## bixbyite In2O3 (Ia-3)
r²SCAN + 3- and 4-phonon and isotope scattering results
remark: not checked against measurements
mean inverse phonon lifetime at 0.5 THz and 300 K: 2.6 ns⁻¹
mean inverse phonon lifetime at 1 THz and 300 K: 13 ns⁻¹
mean inverse phonon lifetime at 1.5 THz and 300 K: 30 ns⁻¹
mean inverse phonon lifetime at 2 THz and 300 K: 53 ns⁻¹
mean inverse phonon lifetime at 3 THz and 300 K: 110 ns⁻¹
mean inverse phonon lifetime at 4 THz and 300 K: 190 ns⁻¹

## bare, unpassivated (001) surface of the monoclinic polymorph of HfO2, surface Hf atom (bonded to 6 O, and to C of the adsorbate; 0.8 Å below the adsorbate-free surface's top heavy atom) beside reacted AlMe3 (split into C2H6Al (on Hf and O) and CH3 (on Hf)), coverage 0.95 per nm²
r²SCAN on r²SCAN+rVV10 geometries results
remark: the surface is metastable, as it has a lower form; other products may be lower
ground-state Bader charge of Hf: 2.58 e
Bader charge on core-ionised Hf, counting the hole's positive charge: 2.67 e

## amorphous MoO3 with 4.1 OH per nm² (a model of molybdenum's native oxide), H2O adsorbed on a full inhibitor layer of acetylacetone (enol) (bound by Hacac + OH* → C5H7O2* + H2O; 4.1 per nm²), 1.46 nm² cell
r²SCAN+rVV10 results
remark: includes a rearrangement of the surface; one patch of a glass that a learned potential made; the inhibitor has turned some surface atoms into loose molecules, and may etch
d(O_ads–Mo_surf), shortest: 2.26 angstrom
d(H_ads–O_surf), shortest: 1.67 angstrom
maximum adsorption-induced O–H bond stretching in the molecule: 4 %
Bader net charge of the adsorbate: 0.04 e

## the gas-phase silylation SiF4 + Si2H6 → SiH3SiF3 + SiH3F
ωB97M-V//ωB97X-D3(BJ) results
remark: not checked against measurements
enthalpy of activation at 298 K (singlet pathway, from separated reactants): 228.5 kJ mol⁻¹

## CH3F adsorbed on bare Ge(100), with buckled dimers (p(2×2)), coverage 0.78 per nm², intact
r²SCAN+rVV10 results
net Bader charge of the adsorbate: -0.02 e
adsorption-induced change in vacuum level, ΔE_vac: -0.27 eV

## Ni, Si_Ni
RPBE results
site-projected magnetic moment at the solute, μ_solute: -0.1 Bohr magnetons
total magnetization change on defect formation: -2.5 Bohr magnetons

## a free-standing (101) film of 4 cation layers cut from rutile (P42/mnm) TiO2, bare
r²SCAN+rVV10 results
remark: not checked against measurements
out-of-plane distance between metal-ion layers 1 and 2, numbered from each free surface and averaged over the two: 2.339 angstrom
out-of-plane distance between metal-ion layers 2 and 3, numbered from each free surface and averaged over the two: 2.594 angstrom

## hydrogenated amorphous silicon carbonitride (SiCN:H) with 39% H (modelled as Si36N22C28H54), reaction Si-H + H2O → Si-OH + H2 of one molecule with one Si-H bond, at one 1.5 Å bond picked for a low transition state, with the attacked Si bonded to 1 H, 1 N and 2 C, and the leaving H to 1 Si
PBE0-D3(BJ) on r²SCAN+rVV10 geometries results
remark: barely checked against measurements; the glass is a bond-switching model; probably about 0.2 eV too low, to judge by coupled cluster on molecules
energy of the transition state with respect to the separated reactants (free molecule and glass): 1.29 eV
activation barrier ΔE‡ referenced to the molecule's most stable precursor state at the bond: 1.74 eV

## bare Si(100) p(2×2) surface with tilted dimers, surface Si atom (bonded to 3 Si, and to Zr of the adsorbate; 0.2 Å below the adsorbate-free surface's top heavy atom; one of 2 alike) beside reacted ZrCl4 (split into Cl2Zr (on Si) and 2 × Cl (on Si)), coverage 0.85 per nm²
r²SCAN+rVV10 results
remark: other products may be lower
min. Si-Si bond distance: 2.37 angstrom
length of the longest silicon–silicon bond: 2.43 angstrom
r(Si_surf–Zr_ads): 2.66 angstrom

## H2O/GaAs(110), clean surface, coverage 0.74 per nm², intact
RPBE-D3//r²SCAN+rVV10 results
remark: the same calculation in r2SCAN+rVV10 missed its lab check
ΔE_ads (negative means binding): -0.71 eV

## elementary step *Al(CH3)3 + *MoOCl3 → *Al(CH3)3Cl + *MoOCl2 on the Mo(110) surface
r²SCAN+rVV10//rev-vdW-DF2 results
remark: the same calculation in rev-vdW-DF2 missed its lab check; only an estimate, as no saddle converged
activation energy relative to the separately adsorbed reactants: 1.18 eV

## amorphous phase of In-Ga-Zn-O with 4:2:3 cation stoichiometry, Zn atom (bonded to 3 O; to 4 O without the defect; 1.86 Å from the defect) at an O vacancy (charge 0; the missing O was bonded to 1 In, 1 Ga and 1 Zn; nearest metals In at 1.4 Å, Zn at 1.9 Å, Zn at 2.7 Å, Ga at 3.1 Å and In at 3.4 Å)
r2SCAN results
remark: such values missed their lab check; a learned potential made the glass; the sign means little, as η is near 1
C_Q (e²qQ/h) of ⁶⁷Zn: 17.6 MHz
EFG asymmetry parameter η: 0.94